r2SCAN with spin–orbit coupling run on ReTeS (space group F-43m), n-type carriers (remark: The undoped crystal's own electrons and holes change the coefficient by 10 μV/K or more up to 10¹⁹ per cm³ at 300 K, up to 10²⁰ at 600 K and up to 10²¹ at 900 K, and the second set's often at heavier doping and lower temperature too. Those values, of which some even have their sign reversed, hang on the gap, and on giving electrons and holes the same relaxation time. r2SCAN usually makes a gap too narrow. HSE06 gives these bands a gap of 0.43 eV) finished: thermopower S with 1e+18 carriers/cm³ at 900 K = 121 μV K⁻¹, thermopower S with 1e+19 carriers/cm³ at 900 K = 115 μV K⁻¹, thermopower S with 1e+20 carriers/cm³ at 900 K = 24 μV K⁻¹, thermopower S with 1e+21 carriers/cm³ at 900 K = -148 μV K⁻¹
HSE06 with spin–orbit coupling run on epsilon-Bi₂O₃, n-type carriers finished: thermopower S with 1e+18 carriers/cm³ at 600 K = -543 μV K⁻¹, thermopower S with 1e+19 carriers/cm³ at 600 K = -347 μV K⁻¹, thermopower S with 1e+20 carriers/cm³ at 600 K = -169 μV K⁻¹, thermopower S with 1e+21 carriers/cm³ at 600 K = -61 μV K⁻¹
DFT (r2SCAN) run on GaAl₃N₄ (space group Pm) finished: mean phonon frequency ⟨ω⟩ for Ga atoms = 246 cm⁻¹, mean phonon frequency ⟨ω⟩ for Al atoms = 435 cm⁻¹, mean phonon frequency ⟨ω⟩ for N atoms = 619 cm⁻¹
HSE06 with spin–orbit coupling run on Cd₃ZnO₄ (space group Pmn2₁) finished: undoped electrical conductivity over relaxation time at 900 K = 0.0028 ×10¹⁸ per Ω m s